Calculated properties

At the r2SCAN with spin–orbit coupling level, YIr4B4 [P4_2/n] (r2SCAN-relaxed structure) shows a product ρλ of resistivity and mean free path (constant mean free path, along a) of 60.1 ×10⁻¹⁶ Ω m², a product ρλ of resistivity and mean free path (constant mean free path, along c) of 17.1 ×10⁻¹⁶ Ω m² and a product ρλ of resistivity and mean free path (constant mean free path, from the conductivity's mean over directions) of 32.7 ×10⁻¹⁶ Ω m². At the PBE0-D3(BJ) level, the gas-phase reaction AlCl3(py) → AlCl3 + pyridine (py: pyridine) (remark: this method missed its lab check) shows a bond dissociation enthalpy at 298 K of 172.4 kJ/mol and a reaction entropy at 298 K and 1 bar of 156 J/(mol K). According to rev-vdW-DF2, scission of chemisorbed C2H6 into adsorbed C2H5 and adsorbed H on CsCl-type RuSi(110) with Ru/Si termination (remark: not checked against measurements) has a reaction energy (each species adsorbed separately) of 0.54 eV. At the r2SCAN+rVV10 level, the reaction C2H5O* + H2 → EtOH + H* at a full inhibitor layer of ethanol (bound by EtOH + OH* → C2H5O* + H2O; 5.9 per nm²) on amorphous HfO2 with 6.7 OH per nm² (1.19 nm² cell) (remark: one patch of a glass that a learned potential made; the reference surface relaxed to a lower form) shows a Bader charge of the reacting Hf atom at the transition state of 2.69 e and a Bader charge of the reacting O atom at the transition state of -1.19 e. At the RPBE//rev-vdW-DF2 level, the reaction Ru(acac)2(CO)2* → Ru(acac)2(CO)* + CO* on Ru(0001) precovered with 12.6 Si per nm² (1.59 nm² cell, acac: acetylacetonate) (remark: the layer has a lower arrangement that the search missed; the search may have missed a lower arrangement of the layer; DFT didn't follow the whole path) shows an energy of the transition state relative to the gas-phase reactant of 2.20 eV. According to harmonic transition-state theory on RPBE//rev-vdW-DF2, the dissociation of SiCl3I* into SiCl3* and I* on the Si-terminated HfSi(210) surface (lattice parameters b < c < a) (remark: an adsorbate has partly split; the barrier may be too low, as DFT didn't follow the whole path; it probably has a faster way to split) has a log10 of the forward rate constant in s⁻¹ (200 °C) of 10.6, a log10 of the forward rate constant in s⁻¹ (300 °C) of 10.9 and a log10 of the forward rate constant in s⁻¹ (400 °C) of 11.1. According to HISS, hydrogen interstitial (H_i) in amorphous In-Zn oxide with In:Zn = 1:1 (mean value over samples) (remark: a learned potential made the glass; the activation energy is too high, to judge by measurements) has a long-range migration barrier from the deepest site (charge +1) of 1.33 eV. At the optB88-vdW//r2SCAN+rVV10 level, a full inhibitor layer of aniline (bound by aniline → C6H6N* + H*, opening a bond of the surface) on amorphous Si3N4 surface with 4.3 F atoms and 4.3 NH groups per nm² (inhibitor coverage 3.4 nm⁻² (molecules), 1.16 nm² cell) (remark: r2SCAN+rVV10 missed its lab check on layers' densities and losses; one patch of a glass that a learned potential made; the slab has a lower form; this layer may not form) shows a mean reaction energy per molecule of -1.31 eV and a reaction energy of putting back the most weakly held molecule of -1.13 eV.